Crystal	System	Functional	Remark	Peak interlayer shear stress (out of AbC BcB stacking) [MPa]
parallel bilayer of H-WTe2 on PtS2 sliding from AbC AbA to AbC BcB stacking	site letters run upward, cations lowercase and anions uppercase, layers constrained to equal in-plane lattice constants	DFT (LDA)	not checked against measurements	700